At the r²SCAN+rVV10 level, the reaction O-H* + Hf(OiPr)4 → O-Hf(OiPr)3* + iPrOH (Hf(OiPr)4 = tetraisopropoxohafnium) at a full inhibitor layer of aniline (bound by aniline + OH* → C6H6N* + H2O; 4.2 per nm²), less one molecule per cell, on amorphous HfO2 surface with an OH density of 6.7 nm⁻² (1.19 nm² supercell) (remark: not checked against measurements; from a constrained structure, not a true saddle; one patch of a glass that a learned potential made; the true top may be higher) shows an apparent barrier (transition state vs. separated reactants) of -0.04 eV and a ΔE_TS = E_TS(with inhibitor) − E_TS(without inhibitor), best site on each surface of 2.64 eV.